We ran r²SCAN on YScMo2C3 (Cm) and found that its ρλ along the worst axis is 51.1 ×10⁻¹⁶ Ω m².
We ran r2SCAN+rVV10 on C18H12AuS12 (P-1) and found that its ρλ along the worst axis is 296 ×10⁻¹⁶ Ω m² and its transport spin polarization Pt is 5 %.
When Zr6Fe5Co (Immm) is calculated with r²SCAN, the ρλ along the worst axis is 19.1 ×10⁻¹⁶ Ω m².
When tetragonal SrCu4Sn2 (I4/mcm) is calculated with r²SCAN, the ρλ along the worst axis is 18.1 ×10⁻¹⁶ Ω m².